Simulation summary

Task: estimate the HSE06+D3(BJ) result for a sheet of Nb3Te2 (I4/mmm) (1 layer) (remark: doubtful: it includes the strain energy of another functional's geometry).
Answer: energy of formation -0.3 eV per atom

Q: What does PBEsol give for monoclinic Ba2Sr3Ca4 (C2/m)?
A: The density of states within about 0.2 eV of the Fermi level is 1.342 states/eV per atom.

Q: What does PET-OMat-S (machine-learned potential) give for substitutional vanadium on the Mg site in hexagonal MgMoN2 (P63/mmc) (1 in 8)?
A: The substitution energy is 1.4 eV.

Q: What does MN15 give for orthorhombic Cu4CaCdSi2Te8 (Amm2) (remark: doubtful: it includes the strain energy of another functional's geometry)?
A: The energy of mixing from Cu2CaSiTe4 and Cu2CdSiTe4 in the I-42m structure is 13.68 meV/atom.

Task: estimate the HSEsol result for the (100) surface of SrRuIrSi2 (I-4m2) (10.4 Å film).
Answer: work function 4.0 eV

Q: What does r2SCAN give for the (101) surface of La2Sb (P4/nmm) (8.2 Å film)?
A: The surface energy is 1.0 J/m².

Q: What does PBEsol give for ScPtIn2 (Cmcm)?
A: The lowest optical phonon at the zone centre (negative if imaginary) is 66.71 cm⁻¹.

Q: What does PBEsol give for the neutral V_Hg defect in beta-HgB4O7 (48-atom cell)?
A: The calculated widest gap near the Fermi level is 4.183 eV and the calculated gap between filled and empty levels is 0.017 eV.

Task: estimate the r²SCAN+SOC result for the neutral V_Hf defect in rhombohedral Hf2AlN (R-3m) (28-atom cell, from the pure elements) (remark: doubtful: it includes the strain energy of another functional's geometry).
Answer: defect formation energy 2.4 eV

Q: What does AM05 give for the neutral V_Cu defect in tetragonal Au2Cu2Sn (P4/mbm) (30-atom cell, from the pure elements) (remark: doubtful: it includes the strain energy of another functional's geometry)?
A: The defect formation energy is 0.4 eV.

Task: estimate the WC result for a film with its surfaces parallel to the (10-10) planes of RuB (about 12 Å thick).
Answer: work function 5.1 eV

Task: estimate the SCAN+rVV10 result for the (001) surface plane of tetragonal SrMg4Ag2 (P42/mnm) (11.4 Å film).
Answer: calculated band gap 0.0 eV

Q: What does M06-SX give for tetragonal Cu2AgInTiSe4 (P-42m)?
A: The calculated band gap is 2.2 eV.

Q: What does PBEsol give for ZrPd14Au (P4/mmm)?
A: The density of states within about 0.4 eV of the Fermi level is 1.214 states/eV per atom.

Q: What does r2SCAN give for the neutral Al_Ga defect (site 1 of 3) in monoclinic Sc2Ga3Al3N8 (Pm) (32-atom cell)?
A: The mean outward shift of the defect site's first shell of neighbours is -0.051 Å and the largest shift of a host atom is 0.054 Å.

Task: estimate the PET-OMAD-S (machine-learned potential) result for Al2PSb (Pmn21).
Answer: bulk modulus 64 GPa

Task: estimate the SCAN+rVV10 result for V2TaNbO8 (Immm) (remark: doubtful: it includes the strain energy of another functional's geometry).
Answer: energy of formation -2.9 eV per atom

Q: What does HISS+SOC give for monoclinic In4Ga3AlSb8 (Cm)?
A: The calculated widest gap near the Fermi level is 0.270 eV and the calculated gap between filled and empty levels is 0.270 eV.

Q: What does HSE06 give for the Mn_Mg defect in tetragonal Ca3Mg2Ag (P4/mmm) (1 in 8)?
A: The substitution energy is 0.6 eV.

Q: What does r²SCAN+D3(BJ) give for the (100) surface plane of orthorhombic MgZn2S2Se (Imm2) (5.8 Å film)?
A: The electron affinity is 3.2 eV.

Task: estimate the HSE06+D3 result for a sheet of Hf2Zr3Se10 (C2/m) (1 layer).
Answer: calculated band gap 1.2 eV

Task: estimate the HSE06+BSE result for monoclinic KI2 (C2/m).
Answer: binding energy of the lowest direct exciton 2.075 eV

Q: What does rVV10 give for a 2D slab of monoclinic PbMnBr4 (P2/m) (1 layer)?
A: The net moment is 0.8 μB per atom.

Task: estimate the rVV10 result for W substituting for Mo (next to 5 S and 1 Se) in Mo2V2S7Se (P1) (1 in 4).
Answer: density of states within about 0.4 eV of the Fermi level 0.584 states/eV per atom